Task: estimate the rigid-ion Morse (force field) result for GeSiO4 (I-4) (-3% biaxial strain in the (001) plane, other dimensions held).
Answer: average in-plane stress (σxx + σyy)/2 (tensile > 0) -2.030 GPa

Task: estimate the PET-OMat-S (machine-learned potential) result for NbVC (P3m1, #156) (remark: without LO-TO splitting).
Answer: highest phonon wavenumber at q = 0 (without LO–TO splitting) 612 cm-1

Task: estimate the DFT-r2SCAN result for Al3Cu2Rh (Fmm2, #42) (5 GPa).
Answer: electronic DOS in a window of about ±0.2 eV centered on the Fermi energy 0.330 states/eV per atom

Task: estimate the DFT-PBEsol result for BiSb (R3m, #160) (+4.5% (11-20) biaxial strain, out-of-plane dimension fixed) (remark: without LO-TO splitting).
Answer: highest phonon wavenumber at q = 0 (without LO–TO splitting) 121 cm-1

Q: What does DFT-HSE06 give for In4AsSb3 (P-43m)?
A: The theoretical band-gap energy is 0.22 eV.

Q: What does DFT (LDA) give for InGaSeTe (P-6m2)?
A: The lowest optical phonon frequency at Γ (imaginary shown as negative) is 18.97 cm-1.

Task: estimate the DFT-PBEsol result for hcp Co (P63/mmc, #194).
Answer: lowest optical phonon frequency at Γ (imaginary shown as negative) 162.4 cm-1

Task: estimate the DFT-PBEsol result for TiSi2 (Fm-3m).
Answer: density of states at the Fermi level 1.250 states/eV per atom and ⟨vF⟩ 3.139 10⁵ m/s

Task: estimate the DFT-PBE result for berlinite AlPO4 (P3221) (+4.5% shear strain between [0001] and [11-20]).
Answer: theoretical Eg^dir 5.659 eV

Task: estimate the MACE-MPA-0 (machine-learned potential) result for sphalerite-type CdSe (remark: without LO-TO splitting).
Answer: highest phonon wavenumber at q = 0 (without LO–TO splitting) 146 cm-1
In experiments on it, the zone-centre TO phonon is 169 cm⁻¹ (zincblende, 300 K).

Task: estimate the HSE06@PBE result for zinc-blende SnC.
Answer: theoretical Eg^dir 1.329 eV

Task: estimate the DFT-PBEsol result for ZrVC2 (R-3m) (on the lattice of TiVC2).
Answer: electronic DOS in a window of about ±0.2 eV centered on the Fermi energy 0.375 states/eV per atom and ⟨vF⟩ 4.506 10⁵ m/s

Q: What does DFT (LDA) give for ZnGeN2 (P21/c, #14) (ε = +2% along [100], all other strain components zero)?
A: The theoretical band-gap energy is 1.92 eV.
When unstrained ZnGeN2 (orthorhombic, Pna21) is measured, the band gap is 3.3 eV.

Task: estimate the rev-vdW-DF2 result for ReMoSe4 (P-6m2, #187).
Answer: electronic DOS in a window of about ±0.2 eV centered on the Fermi energy 0.592 states/eV per atom, spin polarisation near the Fermi level 9.71 % and maximum site-projected spin moment 0.285 μ_B

Task: estimate the DFT-r2SCAN result for α-BiLi (2 GPa) (remark: doubtful).
Answer: lowest optical phonon frequency at Γ (imaginary shown as negative) 185.7 cm-1

Task: estimate the GFN1-xTB (tight binding) result for ordered AlP0.8As0.2 (Imm2, #44).
Answer: lowest optical phonon frequency at Γ (imaginary shown as negative) 75.14 cm-1

Q: What does HSE06@PBE give for ordered W0.25Mo0.75S1.75Se0.25 (P3m1, #156) ((0001) biaxial strain, ε = -1%)?
A: The theoretical Eg^dir is 1.978 eV.

Task: estimate the DFT-PBE result for Ni3PtCo2Fe2 (Pmm2, #25).
Answer: V/N 11.8 Å3/atom

Task: estimate the DFT-r2SCAN result for alpha-CoSO4 (AFM, alternating (001) planes) (remark: doubtful).
Answer: energy relative to the ferromagnetically initialized state -8.45 meV per Co atom

Q: What does DFT-PBEsol give for Ruddlesden-Popper MoSr2O4 ((001) biaxial strain, ε = -3%)?
A: The perpendicular strain ε⊥ along the (001) normal is 2.030 %.

Task: estimate the MACE-MPA-0 (machine-learned potential) result for Zn2Cd3CaO6 (P3m1, #156).
Answer: V/N 15.6 Å3/atom

Task: estimate the DFT-r2SCAN result for Fe5Mn (P-3m1, #164) ((0001) biaxial strain, ε = -0.75%).
Answer: theoretical band-gap energy 0.00 eV

Task: estimate the DFT-PBEsol result for Mo2Sn2N5F5 (Pm, #6) (+0.75% [001]/[010] shear strain) (remark: doubtful: the cells may differ in a second way, such as a distortion that only some of them made, so their differences needn't come from the stated change).
Answer: theoretical Eg^dir 0.929 eV

Task: estimate the DFT-PBEsol result for WS3 (P6/mmm, #191).
Answer: single-crystal elastic constant C33 217.0 GPa and single-crystal elastic constant C44 18.29 GPa

Task: estimate the PET-MAD-S 1.6 (machine-learned potential) result for ZrMoCN (P3m1) (+1.5% uniaxial strain along [0001]).
Answer: V/N 11.8 Å3/atom

Q: What does SevenNet-0 (machine-learned potential) give for Hf2MgO5 (Cmcm, #63) ((010) biaxial strain, ε = -0.5%)?
A: The V/N is 13.4 Å3/atom.

Task: estimate the DFT-PBE result for Sm2Co7B3 (P6/mmm).
Answer: ΔEf -0.34 eV per atom

Q: What does DFT-PBEsol give for CrNaTeS4 (P2/m, #10)?
A: The maximum site-projected spin moment is 2.696 μ_B.

Task: estimate the AM05 result for V2SeS (P-6m2).
Answer: electronic DOS in a window of about ±0.2 eV centered on the Fermi energy 0.850 states/eV per atom and ⟨vF⟩ 3.104 10⁵ m/s

Q: What does DFT-r2SCAN give for LiInSe2 (Pna21)?
A: The electron effective mass is 0.26 mₑ.

Task: estimate the rev-vdW-DF2 result for MoSeTe (P-6m2, #187) ((0001) biaxial strain, ε = +1.5%).
Answer: theoretical band-gap energy 0.24 eV

Task: estimate the DFT-PBE result for MoCd2C2 (Imm2, #44) (remark: doubtful: it includes the strain energy of another functional's geometry).
Answer: ΔEf 0.96 eV per atom